rhombohedral Mg2Ni3Si(10-14) surface (space group No. 166), spin-unpolarized
functional: DFT (r2SCAN)
surface formation energy: 1.97 J m-2

orthorhombic ScHf3Si4(100) surface (space group No. 25)
functional: RPBE
remark: on the HfSi side of (100), next to Hf
ΔE‡(N2* dissociation, RPBE): 0.41 eV
dissociative chemisorption energy of N2 with fragments on neighbouring sites at the RPBE level: -3.97 eV